| Crystal | Case | Method | Remark | E_b/n relative to isolated adatoms (positive = attractive) [eV] |
|---|---|---|---|---|
| Rh_6 cluster on low-cristobalite SiO2(101) with 4.9 single silanol groups per square nanometre | lowest-energy structure found, unreacted with the surface | r²SCAN+rVV10 | this method missed its lab check; may include a change of the surface itself; the intact adatom is only metastable | 1.90 |